{"compound": "tetragonal Li2TlAsSe4", "space_group": "I-42m, No. 121", "method": "LDA", "single-crystal elastic constant C33 [GPa]": 37.13, "single-crystal elastic constant C44 [GPa]": 4.74, "ω_max(Γ) of the simulation cell [1/cm]": 364.2, "Poisson's ratio (Voigt–Reuss–Hill average)": 0.372, "longitudinal wave velocity of the polycrystalline aggregate [km/s]": 2.892, "speed of sound (shear waves, polycrystal) [km/s]": 1.306}
{"compound": "tetragonal BaMg2AuAg", "space_group": "I4mm, No. 107", "method": "PBEsol", "single-crystal elastic constant C33 [GPa]": 68.93, "single-crystal elastic constant C44 [GPa]": 20.45, "Poisson's ratio (Voigt–Reuss–Hill average)": 0.336, "longitudinal wave velocity of the polycrystalline aggregate [km/s]": 3.248, "speed of sound (shear waves, polycrystal) [km/s]": 1.614, "elastic Debye temperature θD [K]": 184.4}
{"compound": "Nb5Mn", "space_group": "P4/mmm", "method": "PBEsol", "single-crystal elastic constant C33 [GPa]": 288.6, "single-crystal elastic constant C44 [GPa]": 40.32, "Poisson's ratio (Voigt–Reuss–Hill average)": 0.387, "longitudinal wave velocity of the polycrystalline aggregate [km/s]": 5.429, "speed of sound (shear waves, polycrystal) [km/s]": 2.332, "elastic Debye temperature θD [K]": 309.5}
{"compound": "tetragonal Ca2Cu3AlGe4", "space_group": "P-4m2, No. 115", "method": "HSEsol", "single-crystal elastic constant C33 [GPa]": 182.0, "single-crystal elastic constant C44 [GPa]": 50.92, "Poisson's ratio (Voigt–Reuss–Hill average)": 0.253}
{"compound": "Y3CuAl3Ge2", "space_group": "P-62m", "method": "PBEsol", "single-crystal elastic constant C33 [GPa]": 170.5, "single-crystal elastic constant C44 [GPa]": 84.06, "Poisson's ratio (Voigt–Reuss–Hill average)": 0.233, "longitudinal wave velocity of the polycrystalline aggregate [km/s]": 5.591, "speed of sound (shear waves, polycrystal) [km/s]": 3.298, "elastic Debye temperature θD [K]": 406.6}
{"compound": "NbRhCoGa", "space_group": "I-4m2", "method": "HSE06", "single-crystal elastic constant C33 [GPa]": 367.8, "single-crystal elastic constant C44 [GPa]": 101.7, "Poisson's ratio (Voigt–Reuss–Hill average)": 0.316}
{"compound": "tetragonal Cs2InBr5", "space_group": "I4mm, No. 107", "method": "PBEsol", "single-crystal elastic constant C33 [GPa]": 14.13, "single-crystal elastic constant C44 [GPa]": 3.62, "ω_max(Γ) of the simulation cell [1/cm]": 212.8, "Poisson's ratio (Voigt–Reuss–Hill average)": 0.343, "longitudinal wave velocity of the polycrystalline aggregate [km/s]": 1.909, "speed of sound (shear waves, polycrystal) [km/s]": 0.933}
{"compound": "trigonal Ni2AuCuSn4", "space_group": "P-3m1, No. 164", "method": "PBEsol", "single-crystal elastic constant C33 [GPa]": 183.0, "single-crystal elastic constant C44 [GPa]": 65.20, "Poisson's ratio (Voigt–Reuss–Hill average)": 0.325, "longitudinal wave velocity of the polycrystalline aggregate [km/s]": 4.217, "speed of sound (shear waves, polycrystal) [km/s]": 2.148, "elastic Debye temperature θD [K]": 271.9}